Task: estimate the HSE06 on r2SCAN+rVV10 geometries result for a polar o-phase (Pca21) ZrO2 (101) film with 8 layers of metal ions and vacuum on both sides (polar axis c, with 1 × (O²⁻ added on the positive face and O²⁻ taken off on the negative face) per 37 Å² cell) (remark: this method missed its lab check; the k-mesh can miss a band edge).
Answer: ionisation energy from the bulk band edge (polarisation's positive face) 7.44 eV and ionisation energy from the bulk band edge (polarisation's negative face) 6.10 eV